We ran PW91 on tetragonal ScInAlN3 [I4mm, tetragonal] and found that its calculated lowest direct bandgap is 0.998 eV.

We ran r2SCAN meta-GGA on monoclinic Mg4SnSiO8 [C2/m, monoclinic] and found that its calculated lowest direct bandgap is 3.593 eV.

We ran PBE+D3(BJ) on cinnabar-type HgSe [P3221] and found that its calculated lowest direct bandgap is 0.662 eV. In the lab, HgSe (F-43m) shows a band gap of 0.0 eV (zero-gap material).

When BaPbZr2O6 [I-42m] is calculated with HSE06@PBE, the calculated lowest direct bandgap is 5.103 eV.

We ran HSE06@PBE on tetragonal ZrS2 [P42/nmc, tetragonal] and found that its calculated lowest direct bandgap is 2.011 eV.

When rhombohedral RbKO8Br2 [R3m, rhombohedral] is calculated with HSE06@PBE, the calculated lowest direct bandgap is 4.949 eV.

We ran DFT (PBEsol) on trigonal MgZn2S3 [P3m1, trigonal] (+2% (0001) biaxial strain) and found that its calculated lowest direct bandgap is 2.205 eV.

We ran B3LYP on orthorhombic HfTiSi2O8 [Immm, orthorhombic] and found that its calculated lowest direct bandgap is 3.281 eV.